Compound	Space group	Case	Theory	Remark	Result
AgMgCsS2	Cmme	neutral Mg vacancy (V_{Mg}), 30-atom cell, from the pure elements	r2SCAN+D3(BJ)	doubtful: it includes the strain energy of another functional's geometry	defect formation enthalpy ΔHf 5.7 eV
Al10Co4TiTa	C2/m	-	DFT-r2SCAN	doubtful: the cell and its end members may not have kept one structure	enthalpy of mixing ΔH_mix from the P2/m end members TiCo2Al5 and TaCo2Al5 -0.292 meV/atom
Al3PdZr2 (10-10) surface	P6_3/mmc	13.9 Å film	EAM (force field)	-	surface formation energy 1.2 J/m2
In2SeS	Pmn2_1	2D slab, 1 layer	HSE06+BSE	-	ground-state direct-exciton binding energy 0.572 eV
OsRb2Cl4Br2 (100) surface	I4/mmm	10.7 Å film	DFT-HSE06	-	magnetic moment 0.2 μB per atom
Zn4S3Te	R3m	neutral Zn vacancy (V_{Zn}) (site 4 of 4), 32-atom cell	DFT-r2SCAN	-	avg. 1NN radial relaxation around the defect (+ outward, − inward) -0.029 Å; max. displacement of host atoms 0.222 Å
FeTa	Pm-3m	-	DFT-PBEsol	-	a-axis length 3.027 Å; ρ 14.18 g/cm3; average nearest-neighbor distance ⟨dNN⟩ 2.622 Å; minimum nearest-neighbour distance 2.622 Å
Mn2Bi3	R-3c	(10-11) surface, 8.5 Å film	DFT-HSE06	-	calculated Eg 0.0 eV
CuNiSr2P2	P-6m2	neutral P vacancy (V_{P}) (next to 3 Cu), 24-atom cell	vdW-DF-cx	doubtful	average DOS within approximately ±0.4 eV of the Fermi level 0.428 states/eV per atom
RhNb (110) surface	Pmma	7.8 Å film	r2SCAN+rVV10	-	average DOS within approximately ±0.2 eV of the Fermi level 0.785 states/eV per atom
PtB	-	(100) slab, about 8 Å thick, with Ni for the outermost Pt	DFT-r2SCAN	doubtful	average DOS within approximately ±0.2 eV of the Fermi level 0.298 states/eV per atom
V11Ti2	R-3m	neutral vanadium vacancy (Vac_{V}) (6-fold site), 52-atom cell, V-rich	DFT-HSE06	doubtful: it includes the strain energy of another functional's geometry	defect formation enthalpy ΔHf 1.2 eV